{"formula": "YTaGe (100) surface", "sg": "P4/nmm, no. 129", "case": "thickness t = 6.0 Å", "xc": "r²SCAN", "work function [eV]": 3.78}
{"formula": "ordered In0.625Ga0.375Se0.5S0.5", "sg": "P1, no. 1", "xc": "LDA", "calculated widest gap near the Fermi level [eV]": 0.215, "calculated gap between filled and empty levels [eV]": 0.215}
{"formula": "BaPd2Au4", "sg": "I4/mmm, no. 139", "case": "neutral vacant barium site, 28-atom simulation cell, with respect to the elemental phases", "xc": "r²SCAN", "remark": "doubtful: two programs disagree under PBEsol", "defect formation energy [eV]": 3.94}
{"formula": "LaScNi10", "sg": "Pmmm, no. 47", "case": "neutral boron interstitial defect, supercell size: 24 atoms", "xc": "PBEsol", "density of states within about 0.4 eV of the Fermi level [states/eV per atom]": 1.145, "spin polarisation near the Fermi level [%]": -16.28, "net spin moment of the cell [μB]": 3.213, "largest spin moment on one atom [μB]": 0.303}
{"formula": "ordered Sr0.5Ca0.5O2 (010) surface", "sg": "C2/m, no. 12", "case": "thickness t = 7.1 Å", "xc": "PBEsol", "electron affinity [eV]": 1.70}
{"formula": "HgSe (100) surface", "sg": "Pmn21, no. 31", "case": "thickness t = 9.8 Å", "xc": "HSE06", "electron affinity [eV]": 4.82}
{"formula": "Rh2AgAu3Zn6", "sg": "I4mm, no. 107", "xc": "r²SCAN", "volume [Å³/atom]": 14.8}
{"formula": "CsRbO2Cl (010) surface", "sg": "Cm, no. 8", "case": "thickness t = 7.3 Å", "xc": "PBEsol", "remark": "doubtful: the cells may differ in a second way, such as a distortion that only some of them made, so their differences needn't come from the stated change", "work function [eV]": 3.78}
{"formula": "MnAl (110) surface", "sg": "Pm-3m, no. 221", "case": "thickness t = 6.2 Å", "xc": "HSE06", "net moment [μB/atom]": 1.92}
{"formula": "Rh2ZnB", "sg": "P21/m, no. 11", "case": "neutral rhodium antisite on the zinc site, 32-atom simulation cell, with respect to the elemental phases", "xc": "MACE-MPA-0 (machine-learned potential)", "defect formation energy [eV]": 1.51}
{"formula": "ordered Ta0.625Nb0.375", "sg": "P4/mmm, no. 123", "xc": "PET-OMAD-S (machine-learned potential)", "bulk modulus [GPa]": 164}
{"formula": "Au2Ag3 (010) surface", "sg": "Fdd2, no. 43", "case": "thickness t = 10.5 Å", "xc": "LDA", "remark": "doubtful: it includes the strain energy of another functional's geometry", "surface energy [J/m2]": 1.39}
{"formula": "CaRhCu4", "sg": "F-43m, no. 216", "xc": "r²SCAN", "lattice constant a [Å]": 6.965}
{"formula": "Nb12MoAl3", "sg": "Pmmm", "case": "Hg substituting for Al (site 1 of 2), 1 in 6", "xc": "optB88-vdW", "remark": "doubtful: it includes the strain energy of another functional's geometry", "substitution energy [eV]": 1.12}
{"formula": "ordered In0.25Al0.75P0.5Sb0.5", "sg": "C2, no. 5", "xc": "PBEsol", "hole mass (harmonic mean over directions) [m_e]": 0.233, "shear modulus (Hill average) [GPa]": 33.17, "Young's modulus (Hill average) [GPa]": 84.96, "highest zone-centre vibration of the computed cell [cm⁻¹]": 421.5, "Poisson's ratio (Hill average)": 0.281, "Vickers hardness (empirical estimate) [GPa]": 5.009}
{"formula": "RhPd7", "sg": "Fm-3m, no. 225", "case": "neutral boron interstitial defect, supercell size: 32 atoms", "xc": "optB88-vdW", "density of states within about 0.4 eV of the Fermi level [states/eV per atom]": 1.550}